First-principles data

crystal	symmetry	system	method	remark	surface energy γ [J/m2]
In$_{2}$Ga$_{3}$As$_{3}$Sb$_{2}$	No. 44	(100) facet, d$_{slab}$ = 6.3 Å	PET-OMat-S+D3(BJ) (machine-learned potential)	-	0.64
Pd3AgTe	P21/m	(010) surface, 9.4 Å film	PET-OMat-S (machine-learned potential)	-	0.61
RuCoNi$_{2}$	No. 166	(10$\bar{1}$0) facet, d$_{slab}$ = 4.4 Å	DFT-PBEsol	-	2.78
NiYb	No. 62	(010) facet, d$_{slab}$ = 7.8 Å	DFT-PBEsol	doubtful	1.38
Nb4SiBi2	I4/mcm	(100) surface, 10.5 Å film	DFT-HSE06	doubtful: it includes the strain energy of another functional's geometry	1.47
InSn$_{2}$	No. 139	(001) facet, d$_{slab}$ = 22.1 Å	DFT-r2SCAN	-	0.35
BaNiGe	No. 62	(100) facet, d$_{slab}$ = 5.9 Å	DFT-HSE06	doubtful: it includes the strain energy of another functional's geometry	0.58
Y$_{6}$BiSe$_{5}$	No. 12	(010) facet, d$_{slab}$ = 18.4 Å	BEEF-vdW	doubtful: it includes the strain energy of another functional's geometry	0.86
Ni$_{2}$CuSn$_{4}$	No. 166	(10$\bar{1}$1) facet, d$_{slab}$ = 3.6 Å	HISS	doubtful: it includes the strain energy of another functional's geometry	0.86
VNbO$_{4}$	No. 88	(001) facet, d$_{slab}$ = 7.6 Å	PET-OMat-S (machine-learned potential)	doubtful: the cells may differ in a second way, such as a distortion that only some of them made, so their differences needn't come from the stated change	0.60
YAuSi	Pnma	(001) surface, 7.7 Å film	DFT-HSE06	doubtful: it includes the strain energy of another functional's geometry	1.64
GaB4As5	Imm2	(100) surface, 6.9 Å film	PET-OMat-S (machine-learned potential)	-	0.99